DFT results

At the HSE06 level, bonattite (CuSO₄·3H₂O) shows a computed band gap of 4.31 eV.

According to HSE06, tetragonal AgAuGa₂Se₄ (I4̄) has a computed band gap of 0.83 eV.